First-principles data

Formula & Symmetry & Functional & ΔHf [eV per atom] \\
\hline
orthorhombic hafnium aluminum nitride Hf3AlN & Cmcm & SCAN & -1.01 \\
β-NaFeO2-type cadmium germanium nitride & - & HSE06 hybrid DFT & 0.00 \\
monoclinic copper palladium oxide Cu4PdO5 & C2/c & HSE06 hybrid DFT & -0.69 \\
orthorhombic nickel molybdenum oxide NiMo2O6 & Pbcn & HSE06 hybrid DFT & -1.80 \\
BaY2SnSe6 & Pnnm & r2SCAN meta-GGA & -1.71 \\
BeV4O9 & P4/n & r2SCAN+U & -2.46 \\
monoclinic K4BN2Cl & C2/m & r2SCAN meta-GGA & -0.96 \\
Cu2AuGe & P21/m & r2SCAN meta-GGA & 0.02 \\
orthorhombic barium titanium gallium nitride BaTi5GaN2 & Cmcm & r2SCAN meta-GGA & -1.05 \\
BaIn2ZrSe6 & P-1 & r2SCAN meta-GGA & -1.25 \\
monoclinic Rh2Si3Bi & P2/m & r2SCAN meta-GGA & -0.49 \\
tetragonal V-Rh compound VRh & P4/mmm & r2SCAN meta-GGA & -0.40 \\
tetragonal yttrium hafnium silicide Y2HfSi & I4/mmm & r2SCAN meta-GGA & -0.25 \\
monoclinic Cu3HgMnAsO6 & C2 & r2SCAN+U & -1.03 \\
monoclinic Sc3B4C & C2/m & r2SCAN meta-GGA & -0.80 \\
trigonal GaVO4 (gallium vanadate) & P3_121 & HSE06 hybrid DFT & -2.23 \\